Simulation summary

Task: estimate the r2SCAN meta-GGA result for rock-salt TiN (Fm-3m) (+1.5% uniaxial strain along [111]).
Answer: DOS within ~0.2 eV of EF 0.418 states/eV per atom and mean carrier speed at the Fermi energy 7.138 10⁵ m/s

Q: What does DFT-LDA give for HfZr2CN2 (P3m1) (at 4 GPa)?
A: The DOS(EF) is 0.313 states/eV per atom.

Task: estimate the r2SCAN meta-GGA result for ferroelectric orthorhombic ZrO₂ (+1% biaxial strain in the (001) plane).
Answer: hole effective mass (harmonic mean over directions) 1.935 m₀, strain energy Es 3.029 meV atom⁻¹ and average in-plane normal stress (+ tensile, − compressive) 4.144 GPa

Q: What does DFT (PBEsol) give for iron osmium bismuth iodide (FeOsBi₂I₂) (P2/m) (+3% biaxial strain in the (100) plane)?
A: The maximum first-shell Fe–neighbour separation r_max is 2.730 Å and the strain perpendicular to the (100) plane is -2.319 %.

Q: What does PBEsol+U give for SrY intermetallic (Cmmm)?
A: The volume per atom is 38.1 Å3/atom.

Task: estimate the MACE-MPA-0 (machine-learned potential) result for barium strontium zirconium oxide (BaSrZr₂O₆) (Pmm2) (+1.5% biaxial strain in the (001) plane, other dimensions held).
Answer: strain energy Es 7.364 meV atom⁻¹ and average in-plane normal stress (+ tensile, − compressive) 4.979 GPa

Task: estimate the PBE+U result for chromium niobium vanadium oxide (Cr₃Nb₅VO₂₁) (Cm).
Answer: largest local spin magnetic moment μ_spin 2.780 μB

Task: estimate the DFT (PBE) result for SnHf₂SiO₈ (I4̄m2) (+1.5% biaxial strain in the (001) plane).
Answer: strain perpendicular to the (001) plane -0.921 %